wurtzite AlN, substitutional Zn impurity at the Al site paired with a substitutional Mg impurity at the Al site, charge -1, spin 1/2, about Cs symmetry, nucleus: Mg with 4 N at 2.00 to 2.07 Å, part of the defect, 2.05 Å from the atom with the most spin
functional: HSE
remark: the isotropic part lacks core polarization
²⁵Mg principal hyperfine coupling constant of smallest magnitude: 1.85 MHz
magnesium-25 hyperfine interaction along the principal axis of second-strongest coupling: 4.65 MHz
largest-magnitude ²⁵Mg A-tensor eigenvalue: 4.76 MHz

aqueous-phase Si-N cleavage by HF + H₃PO₄ in Si(NHSiH₃)₂F-NHSiH₃ (SiN cluster model), 3 further explicit waters, etchant at 1 mol/L, its parts already together, an alternative to the lowest path found, associative path
functional: r²SCAN-D4/SMD//B3LYP-D4
remark: this method missed its lab check; ωB97M-V's Si-N barriers are far below those from measured etch rates
effective activation Gibbs energy at 25 °C (maximum rise above the lowest preceding minimum, reactants included): 34.8 kJ/mol

ligand-exchange pathway from RhCl(CO)₂ + SiF₄ to RhF(CO)₂ + SiClF₃ in the gas phase
functional: r²SCAN-D4//ωB97X-D3(BJ)
remark: not checked against measurements
enthalpy change of the reaction at 298 K: 113.8 kJ/mol

amorphous indium gallium oxide with an atomic In:Ga ratio of 1:5, Ga atom (bonded to 4 O at 1.81 to 1.89 Å), defect-free, quenched sample 6
functional: r²SCAN
remark: such values missed their lab check; a learned potential made the glass
⁷¹Ga quadrupolar coupling constant C_Q: -15.8 MHz
electric-field-gradient (EFG) asymmetry η: 0.34

HfF₄ (100), reaction Hf(CF3COO)4* → Hf vacancy + Hf(CF3COO)4(g) at a top Hf atom (originally bonded to 6 F), 1.52 nm² cell
functional: RPBE//r²SCAN+rVV10
remark: not checked against measurements; a state may be metastable
energy cost of releasing the etch product from the surface into the gas phase: -0.86 eV

4H-SiC (space group P63mc), Al on Si's site next to Ge on Si's site, 4H polytype, charge 0, spin 1/2, on the hexagonal site of Si and the hexagonal site of Si, about C1 symmetry, nucleus: C with 2 Si at 1.84 to 1.85 Å, 1 Ge at 1.95 Å and 1 Al at 1.99 Å, 3.17 Å from the atom with the most spin
functional: r²SCAN on HSE06 geometries
remark: probably depends on the cell's size; in a test radical the isotropic part was over 25% off the all-electron value
¹³C Fermi contact term a: 17.4 MHz
¹³C anisotropic hyperfine parameter b (A∥ = a + 2b): 12.2 MHz

N-doped 2H-MoS₂ (P63/mmc) with 1.56% of S sites substituted (5.8×10²⁰ cm⁻³), bulk layered crystal, periodic array of neutral dopants, at the undoped r2SCAN+rVV10 lattice, no spin-orbit coupling
functional: TASK on r²SCAN+rVV10 geometries
remark: not checked against measurements
hole Fermi energy E_v − E_F of the undoped host at equal hole density in the rigid-band approximation: 0.335 eV
DOS(E_F) of the pristine host under equivalent rigid-band hole doping: 2.8e+21 per eV per cm³

α-cristobalite SiO2(101) with 4.9 single silanols per nm², reaction O-GaEt2* + H2O2 → O-GaEt(OOH)* + C2H6 (co-reactant's ligand exchange; following O-H* + GaEt3 → O-GaEt2* + C2H6; the grafted Ga is bonded to one O and one OH of the surface), 1.63 nm² cell
functional: r²SCAN+rVV10
newly formed Ga–O bond distance in the final state: 1.87 angstrom
newly formed H–O bond distance in the final state: 0.98 angstrom

WCl5 adsorbed on fluorinated β-Ga2O3(010), with 2.9 terminal F and 8.7 bridging F per nm², coverage 0.73 per nm², reacted: split into WCl4 (on F and Ga) and Cl (on Ga), 1 W-Cl bond opened
functional: HSE06-D3//r²SCAN+rVV10
remark: not checked against measurements; the surface is metastable, as it has a lower form; other products may be lower
reactive adsorption energy relative to the gas-phase molecule (negative = exothermic): -2.54 eV

InGaZnO₄ (space group P2/m), substitutional Li impurity at the Zn site paired with antisite Ga on the Zn sublattice, Ga and Zn ordered in rows, charge +1, spin 1/2, about C1 symmetry, nucleus: Ga with 5 O at 1.87 to 2.15 Å, part of the defect, 4.14 Å from the atom with the most spin
functional: r²SCAN on HSE06 geometries
nuclear quadrupole coupling constant (NQCC) of gallium-69: 8.72 MHz
spin-up minus spin-down electron count in the atom's Voronoi cell: 0.000 electrons

MgO (space group Fm-3m), F on O's site next to F on O's site, charge +1, spin 1/2, about D2h symmetry, nucleus: O with 6 Mg at 2.02 to 2.14 Å, 2.02 Å from the atom with the most spin, mean of 4 alike
functional: DD-PBE0 on HSE06 geometries
remark: this charge is never the stable one
¹⁷O A_iso: -20.3 MHz
uniaxial hyperfine constant b of the oxygen-17 nucleus (A∥ = a + 2b): -0.67 MHz
spin-up minus spin-down electron count in the atom's Voronoi cell: 0.006 electrons

gaseous AlH(iPr), name: hydrido(isopropyl)aluminium
functional: binary-encounter-Bethe (BEB) theory on G0W0 levels//ωB97X-D3(BJ)
remark: not checked against measurements
total EI cross section (8 eV): 0.106 Å²
total EI cross section (10 eV): 0.563 Å²
total EI cross section (12 eV): 1.25 Å²
total EI cross section (15 eV): 2.91 Å²
total EI cross section (20 eV): 6.10 Å²
total EI cross section (30 eV): 10.2 Å²